[r2SCAN+rVV10] trigonal Ti3Tc2Zn (space group P-3m1, No. 164): K_0 = 185 GPa
[r2SCAN+rVV10, without spin-orbit coupling, over all directions] orthorhombic SrZnO2 (space group Pnma, No. 62): effective mass of electrons = 0.35 m0
[r²SCAN] (332)-oriented tetragonal W5Mo4 surface (space group I4/mmm, No. 139), slab: large: E_ad of F using r²SCAN = -2.19 eV
[r2SCAN+rVV10] (10-12)-oriented trigonal ordered Mg0.2Hg0.8O surface (space group P3m1, No. 156) (remark: perhaps lowered by a distortion): surface energy per unit area = 0.84 J m⁻²